Computed values

crystal	case	method	remark	principal component of A(¹⁷⁷Hf) with the smallest absolute value [MHz]	¹⁷⁷Hf HFC principal value A_ii (second largest in magnitude) [MHz]	hafnium-177 hyperfine interaction tensor eigenvalue farthest from zero [MHz]
ferroelectric orthorhombic HfO2	Mg_Hf–Ta_Hf complex, charge -2, spin 1/2, about C1 symmetry, nucleus: Hf with 7 O at 2.05 to 2.25 Å, 3.56 Å from the atom with the most spin	HSE06 hybrid DFT	hardly checked against measurements for such a metal; the electron may be partly the host's own; the isotropic part lacks core polarization	7.98	8.54	8.99